{"compound": "Al3Ir", "space_group": "P63/mmc", "system": "Al on Ir's site paired with one Ir vacancy", "method": "PBEsol + transition-state theory with r²SCAN vibrations", "remark": "the same calculation in r2SCAN missed its lab check on diffusion in compounds; its lowest form is Al vacancy plus 2 × Al on Ir's site; a lower path may exist; may depend on the cell's size; may not be converged with the cell's size; the crystal distorts easily, so it may depend on the cell; an unusually large prefactor, for which the harmonic approximation is untested", "log10 of the defect's own diffusion coefficient in cm²/s at 300 °C (in the basal plane)": -28.8}
{"compound": "Si vacancy in the terminating Si layer of C11b MoSi2(101)", "system": "unreconstructed surface, lowest-energy termination", "method": "r²SCAN + transition-state theory with r²SCAN vibrations", "remark": "this method missed its lab check on pure metals' adatoms; this ideal face wouldn't be stable in equilibrium", "log10 of the defect's own diffusion coefficient in cm²/s at 300 °C (along [010])": -10.7}